DFT results

## C20H12CuN2O4 (C2/c)
r²SCAN+rVV10 results
Cu quadrupolar coupling magnitude: 23.2 MHz
position of the highest-frequency peak in the copper NQR spectrum: 11.6 MHz

## triclinic C7H9AgF4O4S2 (#2)
r²SCAN+rVV10 results
mean Bader charge on silver atoms: 0.52 e
mean Bader charge on hydrogen atoms: 0.16 e
mean Bader charge on carbon atoms: 0.79 e
mean Bader charge on oxygen atoms: -1.24 e
mean Bader charge on sulfur atoms: 0.07 e
mean Bader charge on fluorine atoms: -0.67 e

## monoclinic Na2B12H12
r2SCAN results
shear modulus G: 6.7 GPa
Young's modulus: 17.4 GPa
Poisson's coefficient ν: 0.29
density: 1.22 g/cm³
bulk modulus (K): 12.6 GPa
universal elastic anisotropy index: 1.5

## monoclinic Cr2TiS4 (#12)
r2SCAN results
DOS(EF): 0.17 per eV per atom

## SrInBr2Cl (P21/m)
r²SCAN+rVV10 results
DOS effective mass md* of the conduction band: 1.8 mₑ
conduction band effective density of states Nc at 300 K: 6.1e+19 cm⁻³
E_CB2 − E_CB1: 0.75 eV
effective mass (holes): 6.3 mₑ
mh* (DOS): 7.2 mₑ
hole effective density of states (Nv) at 300 K: 4.9e+20 cm⁻³

## orthorhombic Fe2Ge3 (#54)
r2SCAN results
first-order pressure coefficient of the electronic gap: 27.5 meV/GPa
calculated dE_g/d ln V: -2.98 eV
calculated change in the smallest direct energy gap per unit volumetric strain: -2.67 eV
volume dependence of the magnetic moment, ∂ln m/∂ln V: 2.85
bulk modulus (K): 108 GPa

## monoclinic ZrAgAu (#11)
r2SCAN results
volume dependence of the magnetic moment, ∂ln m/∂ln V: 0.22
bulk modulus (K): 135 GPa

## orthorhombic Sr2NiSi3 (#69)
r2SCAN results
resistivity–mean free path product along the worst axis: 57.2 ×10⁻¹⁶ Ω m²